Computed values

CuLa₄Pd₁₂ (Im-3m, No. 229)
functional: r²SCAN
calculated band gap: 0.00 eV